Calculated properties

Q: What does r²SCAN+rVV10 give for PbPo3Sn2 (space group Immm, orthorhombic)?
A: The n(Pb 6s) per atom summed over filled states is 1.9, the barycentre of the filled part of the Pb 6s band referenced to the Fermi energy is -8.37 eV, the n(Pb 6p) per atom summed over filled states is 1.9, the barycentre of the filled part of the Pb 6p band referenced to the Fermi energy is -3.29 eV, the n(Sn 5s) per atom summed over filled states is 1.9 and the barycentre of the filled part of the Sn 5s band referenced to the Fermi energy is -6.58 eV.

Task: estimate the r2SCAN result for PPtSn (space group P21/c, monoclinic).
Answer: n(Pt 5d) per atom summed over filled states 8.8, barycentre of the filled part of the Pt 5d band referenced to the Fermi energy -4.56 eV, n(Sn 5s) per atom summed over filled states 1.5, barycentre of the filled part of the Sn 5s band referenced to the Fermi energy -7.38 eV, n(Sn 5p) per atom summed over filled states 2.4 and barycentre of the filled part of the Sn 5p band referenced to the Fermi energy -3.68 eV